At the DFT (PBEsol) level, PtCuAl<sub>2</sub> in Cmme shows a Θ<sub>D</sub> (elastic) of 392.0 K.

According to GFN1-xTB (tight binding), Ag<sub>7</sub>Cu in P4/mmm (under biaxial strain of +1% in the (110) plane) has a strain energy per atom of 1.111 meV atom⁻¹ and a half-trace of the in-plane stress tensor (compression negative) of 0.787 GPa.

According to DFT (PBEsol), LuNi3Si2 in P6/mmm (+0.5% biaxial strain in the (0001) plane) has a calculated energy gap of 0.00 eV.

At the DFT (PBEsol) level, KAuCl4 in No. 14 (+2.4% strain applied along the [010] axis) (remark: doubtful) shows a directional harmonic mean hole mass ⟨1/m<sub>h</sub>*⟩⁻¹ of 2.632 m_e.

According to MN15, Be<sub>2</sub>Si<sub>2</sub>P<sub>3</sub>As in P1 (P1 site ordering, fraction of unlike pairs = 58%) (remark: doubtful: it includes the strain energy of another functional's geometry) has a ΔE vs. C2 order of 43.34 meV atom⁻¹.

At the MACE-MPA-0 (machine-learned potential) level, NaHgN3O6 in R3 shows a bulk modulus B of 14 GPa.

At the HSE06+D3(BJ) level, C5H6O2 in P21/c (at 3 GPa) shows a calculated lowest direct band-gap energy E<sub>dir</sub> of 3.889 eV.

At the DFT (PBEsol) level, CsLaSn2O6 in P4/mmm shows a calculated lowest direct band-gap energy E<sub>dir</sub> of 1.392 eV.